Calculated properties

Ca6P3O (Cmc2_1) by HSE06 hybrid DFT -> calculated band gap 0.00 eV
Ge2Ta2O12S (Cc) by r2SCAN meta-GGA -> calculated band gap 4.69 eV
Zn3IrSr2 (Fmmm) by r2SCAN meta-GGA -> width of hyperbolic range 0.00 eV, mean interband ε2 from 800 to 2500 nm 27
RhZrSc3 (C2/m) by r2SCAN meta-GGA -> elastic constant (C44) 45.3 GPa, elastic constant (C55) 42.1 GPa, elastic constant (C66) 35.9 GPa, elastic constant (C15) -4.6 GPa, elastic constant (C25) -7.4 GPa, elastic constant (C35) 9.3 GPa